Task: estimate the r2SCAN meta-GGA result for NbTaCo3Ir (R3m).
Answer: near-Fermi-level density of states (DOS, window half-width ≈ 0.4 eV) 0.929 states/eV per atom, spin polarisation near the Fermi level -17.71 % and highest spin magnetic moment among all atomic sites 1.686 Bohr magnetons

Q: What does HSE12s give for hexagonal TiS (P-6m2)?
A: The near-Fermi-level density of states (DOS, window half-width ≈ 0.4 eV) is 0.142 states/eV per atom.

Q: What does r2SCAN meta-GGA give for beta-Sn (I41/amd)?
A: The near-Fermi-level density of states (DOS, window half-width ≈ 0.4 eV) is 0.445 states/eV per atom.

Task: estimate the WC result for hexagonal Au2InSn (P-6m2) ((1+1) SL).
Answer: near-Fermi-level density of states (DOS, window half-width ≈ 0.4 eV) 0.332 states/eV per atom and ω_max(Γ) of the simulation cell 158.8 cm⁻¹

Q: What does DFT-LDA give for trigonal CdZn2Bi2 (P-3m1)?
A: The near-Fermi-level density of states (DOS, window half-width ≈ 0.4 eV) is 0.357 states/eV per atom.

Task: estimate the r2SCAN meta-GGA result for tetragonal Hf3Ru2Ir (P4/mmm).
Answer: near-Fermi-level density of states (DOS, window half-width ≈ 0.4 eV) 0.531 states/eV per atom

Experimentally, CoNi (Fm-3m) has an ordered moment of 1.8 μB (for Co, neutron diffraction).
Task: estimate the TM result for tetragonal CoNi (P4/nmm) ((4+4) SL).
Answer: near-Fermi-level density of states (DOS, window half-width ≈ 0.4 eV) 1.111 states/eV per atom, spin polarisation near the Fermi level -70.83 % and highest spin magnetic moment among all atomic sites 1.725 Bohr magnetons

Task: estimate the GGA-PBEsol result for La2Ir3NiP4 (P-4m2).
Answer: near-Fermi-level density of states (DOS, window half-width ≈ 0.4 eV) 0.551 states/eV per atom

Experimentally, FePt3 (Pm-3m) has an ordered moment of 3.3 μB (Cu3Au type, for Fe, atomically ordered, neutron diffraction).
Q: What does rSCAN give for L12 FePt3 (remark: not the ground state)?
A: The near-Fermi-level density of states (DOS, window half-width ≈ 0.4 eV) is 0.658 states/eV per atom, the spin polarisation near the Fermi level is -26.78 % and the highest spin magnetic moment among all atomic sites is 3.644 Bohr magnetons.

Q: What does r2SCAN meta-GGA give for monoclinic Ta5Ru (C2/m)?
A: The near-Fermi-level density of states (DOS, window half-width ≈ 0.4 eV) is 0.715 states/eV per atom.

Task: estimate the DFT-LDA result for TiSnS4 (C2/m).
Answer: near-Fermi-level density of states (DOS, window half-width ≈ 0.4 eV) 0.262 states/eV per atom

Q: What does vdW-DF3-opt2 give for tetragonal CoIn2 (P4/mmm)?
A: The near-Fermi-level density of states (DOS, window half-width ≈ 0.4 eV) is 0.681 states/eV per atom.

Q: What does MS-B86bl give for YbPt2As2 (Fmmm)?
A: The near-Fermi-level density of states (DOS, window half-width ≈ 0.4 eV) is 0.436 states/eV per atom.

Q: What does DFT-LDA give for hexagonal TiNbPd4Al2 (P-6m2) ((1+1) SL)?
A: The near-Fermi-level density of states (DOS, window half-width ≈ 0.4 eV) is 0.622 states/eV per atom.

Q: What does OFR2 give for cubic Mo3Cd (Pm-3n) (remark: doubtful: the average over energy may be far from the value at the Fermi level itself, and can even change the other way)?
A: The near-Fermi-level density of states (DOS, window half-width ≈ 0.4 eV) is 0.657 states/eV per atom.

Q: What does r2SCAN+D3(BJ) give for trigonal VSeS (P-3m1) ((4+4) SL)?
A: The near-Fermi-level density of states (DOS, window half-width ≈ 0.4 eV) is 0.578 states/eV per atom, the spin polarisation near the Fermi level is 77.15 % and the highest spin magnetic moment among all atomic sites is 1.201 Bohr magnetons.